Computed values

When the recoil ejection of SiHF2 from the surface of Si(111), with one H on each top Si atom, then modified (added HF: 1.7 per nm²) (kick along the outward normal to the group SiHF2 as a whole, which has 1 Si-Si bond to the surface and whose Si lies 0.65 Å below the highest atom, 1.15 nm² cell at 0 K) is calculated with r2SCAN (remark: Bader's method divides the host's own bonds unreliably), the QTAIM charge of the kicked Si atom prior to the kick is 2.07 e and the average Bader charge on the bonded Si neighbours prior to recoil is 0.13 e.